Task: estimate the RPBE//rev-vdW-DF2 result for the dissociation step *HCOOH → *HCO + *OH on F/Mo(110) with 7.1 F atoms per nm² already on the surface (A = 1.12 nm²) (remark: the barrier may be too high, as the path starts above the reactants' lowest state; the layer rearranges into a higher form than its reference, and a lower one may exist; any barrier to entering the layer is left out).
Answer: saddle-point energy with respect to the gaseous reactant 0.40 eV

Task: estimate the r2SCAN+rVV10//rev-vdW-DF2 result for the reaction N2H4* → NH2NH* + H* on Ru(0001) precovered with 1.3 (EtCp) per nm² (1.59 nm² cell) (remark: the same calculation in rev-vdW-DF2 missed its lab check on clean surfaces' barriers; any barrier to entering the layer is left out).
Answer: saddle-point energy with respect to the gaseous reactant -0.68 eV

Task: estimate the optB88-vdW//rev-vdW-DF2 result for the reaction SiH3OC(CH3)(CHC(CH3)(O))* → acac* + SiH3* on Rh(211) (acac: acetylacetonate) (remark: the same calculation in rev-vdW-DF2 missed its lab check; the path may rise further; it probably has a faster way to split; only an estimate, as no saddle converged; further bonds break past the saddle).
Answer: saddle-point energy with respect to the gaseous reactant -2.30 eV